r²SCAN run on AlCo2Hf2Ir2Zn (space group P-4m2, no. 115) (remark: metallic, and in good metals electrons carry most of the heat) finished: ratio of bulk modulus to shear modulus = 2.46, longitudinal wave velocity = 4.69 km/s, transverse sound velocity = 2.41 km/s, mean sound velocity vm = 2.70 km/s, T_Debye = 327 K, minimum lattice thermal conductivity = 0.88 W/mK
r2SCAN+U run on O6ScTiV2 (space group R3, no. 146) finished: ratio of bulk modulus to shear modulus = 2.54, longitudinal wave velocity = 8.25 km/s, transverse sound velocity = 4.19 km/s, mean sound velocity vm = 4.70 km/s, T_Debye = 635 K, minimum lattice thermal conductivity = 1.9 W/mK
r²SCAN run on Ag3F7Zn (space group Cm, no. 8) finished: ratio of bulk modulus to shear modulus = 3.56, longitudinal wave velocity = 3.67 km/s, transverse sound velocity = 1.66 km/s, mean sound velocity vm = 1.87 km/s, T_Debye = 233 K, minimum lattice thermal conductivity = 0.68 W/mK
r²SCAN run on C2MgZr3 (space group P63/mmc, no. 194) (remark: metallic, and in good metals electrons carry most of the heat) finished: ratio of bulk modulus to shear modulus = 2.59, longitudinal wave velocity = 5.78 km/s, transverse sound velocity = 2.92 km/s, mean sound velocity vm = 3.27 km/s, T_Debye = 377 K, minimum lattice thermal conductivity = 0.97 W/mK
r²SCAN run on CFKO3Zn (space group P-6c2, no. 188) finished: ratio of bulk modulus to shear modulus = 2.71, longitudinal wave velocity = 5.25 km/s, transverse sound velocity = 2.61 km/s, mean sound velocity vm = 2.93 km/s, T_Debye = 372 K, minimum lattice thermal conductivity = 1.1 W/mK
r²SCAN run on YIrF6 (space group R-3) finished: ratio of bulk modulus to shear modulus = 1.04, longitudinal wave velocity = 2.59 km/s, transverse sound velocity = 1.68 km/s, mean sound velocity vm = 1.85 km/s, T_Debye = 223 K, minimum lattice thermal conductivity = 0.55 W/mK
r²SCAN run on BaIrO6Ru (space group P312, no. 149) finished: ratio of bulk modulus to shear modulus = 2.75, longitudinal wave velocity = 4.74 km/s, transverse sound velocity = 2.35 km/s, mean sound velocity vm = 2.64 km/s, T_Debye = 318 K, minimum lattice thermal conductivity = 0.86 W/mK
r²SCAN run on CsF5S (space group P21/m, no. 11) finished: ratio of bulk modulus to shear modulus = 2.77, longitudinal wave velocity = 2.34 km/s, transverse sound velocity = 1.15 km/s, mean sound velocity vm = 1.30 km/s, T_Debye = 145 K, minimum lattice thermal conductivity = 0.37 W/mK